DFT results

GdMg₈ in P-3m1, no. 164
functional: GGA-PBE
formation energy per atom: -0.01 eV per atom

FeNiPt₂ in P4/mmm, no. 123
functional: r²SCAN
formation energy per atom: -0.30 eV per atom

Li₃TaS₄ in P-43m, no. 215
functional: r²SCAN
formation energy per atom: -1.33 eV per atom

VSi in I4₁/amd, no. 141
functional: GGA-PBE
formation energy per atom: -0.39 eV per atom